## monoclinic ZrO2 (P21/c), Se on O's site, charge 0, on the O site with 3 Zr at 2.05 to 2.16 Å
r2SCAN meta-GGA results
remark: such values missed their lab check
initial-state O 1s core-level binding energy shift relative to the pristine crystal for an atom 3.0 Å from the defect center (higher value of 2 inequivalent site types at that distance): 0.03 eV
initial-state O 1s core-level binding-energy shift relative to the perfect crystal (single atom 3.2 Å from the defect center, lower value of the 2 inequivalent sites at that distance): 0.04 eV
initial-state O 1s core-level binding energy shift relative to the pristine crystal for an atom 3.2 Å from the defect center (higher value of 2 inequivalent site types at that distance): 0.15 eV
O 1s E_B(defective) − E_B(pristine) in the initial-state picture for an atom 3.9 Å from the defect centre: 0.17 eV
O 1s E_B(defective) − E_B(pristine) in the initial-state picture for an atom 4.1 Å from the defect centre: 0.17 eV
O 1s E_B(defective) − E_B(pristine) in the initial-state picture for an atom 4.4 Å from the defect centre: 0.28 eV

## ordered Hf0.5Zr0.5O2 (Pc), yttrium atom occupying a zirconium lattice site complexed with a hydrogen interstitial, polar orthorhombic phase, Hf and Zr in alternate (001) planes, charge 0
r2SCAN meta-GGA results
remark: such values missed their lab check
O 1s E_B(defective) − E_B(pristine) in the initial-state picture for an atom 5.0 Å from the defect centre: 0.20 eV

## InGaZnO4 (IGZO) (P2/m), zinc vacancy defect complexed with a hydrogen interstitial, Ga and Zn ordered in rows, charge -1
r2SCAN meta-GGA results
remark: such values missed their lab check
O 1s E_B(defective) − E_B(pristine) in the initial-state picture for an atom 1.4 Å from the defect centre: 0.71 eV
O 1s E_B(defective) − E_B(pristine) in the initial-state picture for an atom 2.1 Å from the defect centre: -1.03 eV
initial-state chemical shift of the O 1s binding energy with respect to the defect-free host, averaged over 2 atoms located 2.2 Å from the center of the defect: -1.03 eV
O 1s E_B(defective) − E_B(pristine) in the initial-state picture for an atom 3.0 Å from the defect centre: -0.90 eV

## α-quartz SiO2 (P3221), Ge on Si's site next to S on O's site, charge 0
r2SCAN meta-GGA results
remark: such values missed their lab check
initial-state O 1s core-level binding-energy shift relative to the perfect crystal (single atom 3.8 Å from the defect center, lower value of the 2 inequivalent sites at that distance): -0.09 eV
initial-state O 1s core-level binding energy shift relative to the pristine crystal for an atom 3.8 Å from the defect center (higher value of 2 inequivalent site types at that distance): 0.00 eV
O 1s E_B(defective) − E_B(pristine) in the initial-state picture for an atom 5.3 Å from the defect centre: -0.09 eV

## alpha-alumina, tellurium atom occupying an oxygen lattice site, charge 0
r2SCAN meta-GGA results
remark: such values missed their lab check
initial-state chemical shift of the O 1s binding energy with respect to the defect-free host, averaged over 2 atoms located 3.9 Å from the center of the defect: 0.47 eV

## baddeleyite-type hafnium oxide, carbon atom occupying an oxygen lattice site complexed with a magnesium atom occupying a hafnium lattice site, charge +2, on the O site with 3 Hf at 2.04 to 2.14 Å
r2SCAN meta-GGA results
remark: such values missed their lab check
O 1s E_B(defective) − E_B(pristine) in the initial-state picture for an atom 4.1 Å from the defect centre: 0.88 eV

## bixbyite indium oxide (Ia-3), hafnium atom occupying an indium lattice site, charge +1, on the In site with 6 O at 2.13 to 2.23 Å
r2SCAN meta-GGA results
remark: such values missed their lab check
initial-state ΔE_B(O 1s) w.r.t. perfect crystal (avg. of 2 atoms at r = 2.1 Å from defect center, lower-valued of 2 site types at this r): 0.43 eV
O 1s BE(defective) − BE(pristine), initial state only, 2-atom mean for the higher-valued of 2 kinds of site at 2.1 Å from the defect centre: 0.52 eV
initial-state chemical shift of the O 1s binding energy with respect to the defect-free host, averaged over 2 atoms located 2.2 Å from the center of the defect: 0.42 eV
initial-state chemical shift of the O 1s binding energy with respect to the defect-free host, averaged over 2 atoms located 3.8 Å from the center of the defect: 0.38 eV

## tetragonal strontium titanate, titanium vacancy defect complexed with a hydrogen interstitial, charge -3
r2SCAN meta-GGA results
remark: such values missed their lab check
O 1s E_B(defective) − E_B(pristine) in the initial-state picture for an atom 1.5 Å from the defect centre: 0.26 eV
O 1s E_B(defective) − E_B(pristine) in the initial-state picture for an atom 2.0 Å from the defect centre: -0.46 eV
O 1s E_B(defective) − E_B(pristine) in the initial-state picture for an atom 2.1 Å from the defect centre: -0.49 eV
initial-state chemical shift of the O 1s binding energy with respect to the defect-free host, averaged over 2 atoms located 2.2 Å from the center of the defect: -0.54 eV
O 1s E_B(defective) − E_B(pristine) in the initial-state picture for an atom 2.6 Å from the defect centre: -0.49 eV